| compound | system | method | remark | result |
|---|---|---|---|---|
| non-crystalline In–Ga–Zn oxide with [In]:[Ga]:[Zn] = 1:1:2 | O atom (bonded to 1 In, 1 Ga and 1 Zn; 3.07 Å from the defect) at an O vacancy holding two H (charge +2; as one H on metal and a hydroxyl; the missing O was bonded to 3 In and 1 Zn; nearest metals Zn at 1.9 Å, In at 2.0 Å, In at 2.3 Å, In at 2.9 Å and Zn at 3.7 Å) | r2SCAN | such values missed their lab check; a learned potential made the glass | quadrupole coupling C_Q of ¹⁷O 5.91 MHz; field-gradient asymmetry η 0.23 |
| amorphous InGaZnO$_4$ (a-InGaZnO$_4$) | O atom (bonded to 1 Ga and 2 Zn; 2.83 Å from the defect) at an O vacancy holding one H (charge +1; as H on metal; the missing O was bonded to 2 In, 1 Ga and 1 Zn; nearest metals In at 2.0 Å, Zn at 2.1 Å, Ga at 2.2 Å, In at 2.8 Å and Zn at 3.2 Å) | HSE06 on r2SCAN geometries | such values missed their lab check; a learned potential made the glass | quadrupole coupling C_Q of ¹⁷O 5.90 MHz |
| amorphous In-Ga-Zn oxide (In:Ga:Zn = 4:2:3) | O atom (bonded to 2 In and 1 Zn; 3.29 Å from the defect) at an O vacancy (charge +2; the missing O was bonded to 1 In, 1 Ga and 1 Zn; nearest metals Zn at 2.2 Å, In at 2.2 Å, Ga at 2.3 Å, Zn at 3.3 Å and In at 3.4 Å) | r2SCAN | such values missed their lab check; a learned potential made the glass | quadrupole coupling C_Q of ¹⁷O 4.89 MHz; field-gradient asymmetry η 0.68 |
| indium zinc oxide (amorphous, 1 In per 3 Zn) | O atom (bonded to 1 In and 3 Zn; 3.12 Å from the defect) at an O vacancy (charge 0; the missing O was bonded to 1 In and 3 Zn; nearest metals In at 1.7 Å, Zn at 1.8 Å, Zn at 1.9 Å, Zn at 2.3 Å and Zn at 3.4 Å) | LAK on r2SCAN geometries | such values missed their lab check; a learned potential made the glass; the sign means little, as η is near 1 | quadrupole coupling C_Q of ¹⁷O 1.54 MHz |